Within HSE06, Sn on Si's site next to interstitial H in diamond cubic Si [Fd-3m] (charge 0, spin 1/2, about C3v symmetry, nucleus: Si with 4 Si at 2.34 to 2.36 Å and 1 H at 2.69 Å, 3.84 Å from the atom with the most spin, mean of 3 alike) (remark: this charge is never the stable one; sensitive to the k-mesh; rough, as it's sensitive to the k-mesh; the isotropic part lacks core polarization) is found to have an isotropic ²⁹Si hyperfine coupling a of -36.0 MHz and an axial ²⁹Si hyperfine coupling b (A∥ = a + 2b) of -4.91 MHz.